Simulation summary

## (311)-oriented cubic PtIn2 surface in Fm-3m, no. 225, 7.7 Å thick film
N12 results
remark: doubtful: it includes the strain energy of another functional's geometry
surface energy: 1.05 J/m2